First-principles data

With r²SCAN with HSE06 band edges, we obtain for a BeAu contact on Ge(001) (remark: this method failed its lab check) an electron barrier of 0.70 eV and a hole barrier of -0.05 eV. Calculations on Pnma LaGaO3(100) on F-43m AlAs(110) with r²SCAN+rVV10 yield a work of separation of 1.96 J/m², a shortest distance across of 1.82 Å and an interface dipole of -2.19 eV. With r²SCAN+rVV10, we obtain for a PtSi(011) [Pnma]/BaO2(110) [I4/mmm] stack (remark: this method failed a lab check: work of separation) a work of separation of 3.06 J/m². Calculations on the ZnSe(110) [F-43m]/CuBr(110) [F-43m] interface with r²SCAN+rVV10 with HSE06 band edges (remark: not checked against measurements) yield a valence offset (film less substrate) of -0.38 eV and a conduction offset (film less substrate) of -0.23 eV.